Simulation summary

At the DFT (PBEsol) level, TaTiMn<sub>4</sub>Al<sub>2</sub> in No. 123 shows a V/N of 12.8 Å³ per atom.
At the optPBE-vdW level, the neutral tin vacancy (site 3 of 3) in Sn<sub>3</sub>Ge<sub>4</sub> in No. 2 (supercell of 28 atoms, under germanium-rich conditions) (remark: doubtful: it includes the strain energy of another functional's geometry) shows a defect formation energy of 1.19 eV.